ordered PbSe₀.₅Te₀.₅ [P4/nmm], (100)-oriented surface, 8.9 Å thin film by LDA (remark: doubtful: it includes the strain energy of another functional's geometry) -> specific surface energy 0.45 J m⁻²
TaTe2 [P-6m2] by r²SCAN+D3(BJ) -> unit-cell parameter a 3.686 Å, c 27.50 Å, density ρ 8.954 g/cc, average nearest-neighbor distance 2.790 Å, average spacing between neighboring layers 6.874 Å [experimental value: TaTe2 (phase not stated): density = 9.4 g/cm³ (monoclinic)]